Computed values

Crystal	Symmetry	System	Method	Hole mass (harmonic mean over directions) [m_e]	Energy relative to the unstrained cell [meV/atom]	Mean in-plane stress, positive in tension [GPa]
S5 Se1 Sn3	P3m1, #156	-1.5% (0001) biaxial strain	DFT-LDA	0.517	4.791	-2.388